Calculated properties

At the r²SCAN level, the (10-10) surface of Ta8Sn (R-3) shows a work function of 4.65 eV.

According to r²SCAN, the (1 0 3) surface of TaMnPt2 (P4/mmm) has a work function of 4.60 eV.

At the r²SCAN level, the (1 0 0) surface of BaOsGa3 (Pm-3m) shows a work function of 2.66 eV.

At the r²SCAN level, the (1 1 0) surface of FeSi-type CoSi (spin polarisation off) shows a work function of 5.07 eV. Experiment gives CoSi (P213) a work function of 4.87 eV (polycrystal).

At the r²SCAN level, the (0 0 1) surface of V3Mn2Ru (P4/mmm) shows a work function of 3.71 eV.

At the r2SCAN+rVV10 level, the (10-10) surface of Zr4GaC2 (P6_3/mmc) shows a work function of 3.27 eV.

According to r²SCAN, the (1 0 0) surface of Ba5Pd2 (C2/c) has a work function of 2.28 eV.

According to PBEsol, the (211) surface of Hf3Ge2 (P4/mbm) has a work function of 3.96 eV.